First-principles data

Q: What does r²SCAN+rVV10 give for tetragonal Mn2BeCs2Te4 (P42/mcm, tetragonal)?
A: The average volume per atom is 34 Å³/atom.